{"formula": "Ni2LaSrO6", "sg": "R32", "xc": "r²SCAN+U", "theoretical density [g cm⁻³]": 6.53, "signed distance to the hull of all other phases (positive above) [meV per atom]": 57, "total DOS at the Fermi energy [per eV per atom]": 0.23}
{"formula": "Na2ThP2", "sg": "P-3m1", "case": "face: (0 0 1)", "xc": "PBE", "mean surface energy of the equilibrium morphology [J/m2]": 0.33, "proportion of the equilibrium particle surface occupied by the dominant facet type [%]": 54, "ECS flatness": 2.7, "elongation ratio of the Wulff shape": 1, "equilibrium morphology sphericity": 0.72, "energy of formation of a 5 nm nanocrystal [eV atom⁻¹]": -0.795}
{"formula": "SnCs2Br2Cl4", "sg": "I4/mmm", "xc": "the study of doping limits (r²SCAN+rVV10, against HSE06's band edges)", "p-type doping limit above the VBM [eV]": 0.31, "E_CBM − E_pin for n-type doping [eV]": -0.64}
{"formula": "vacancy-ordered double perovskite PtCs2I6", "xc": "r²SCAN+rVV10", "net magnetization [μB/atom]": 0.00}
{"formula": "Mg3PCl3", "sg": "Pm-3m", "xc": "r²SCAN+rVV10", "theoretical density [g cm⁻³]": 2.49, "signed distance to the hull of all other phases (positive above) [meV per atom]": 44, "cohesive energy Ec [eV atom⁻¹]": 3.53}
{"formula": "TlRuLa2", "sg": "P4/mmm", "case": "(110) slab", "xc": "r²SCAN+rVV10", "surface formation energy [J/m2]": 0.82}
{"formula": "1T'''-MoS2", "sg": "P31m", "xc": "HSE06", "theoretical Eg^dir [eV]": 1.00}
{"formula": "beta-NbON", "case": "(100) slab", "xc": "HSE06, with the vacuum from r²SCAN+rVV10", "HSE06 ionization potential of the most stable surface [eV]": 7.79, "electron affinity χ calculated with HSE06 [eV]": 5.04}